DFT results

Cu (space group Fm-3m, #225), cleavage fracture on a (111) plane decorated with Nb_Cu substitutional defects, 1 Nb per 4 primitive in-plane unit cells (planar density 4.52 × 10¹⁴ cm⁻²), electrically neutral cell, fracture plane between layers initially 2.06 Å apart by r²SCAN (remark: this method missed its lab check) => change in relaxed ideal work of fracture per Nb atom (energy at the new surface minus that in the bulk, negative if embrittling) -0.15 eV, relative change in relaxed cleavage energy compared with the pristine crystal -3.4 %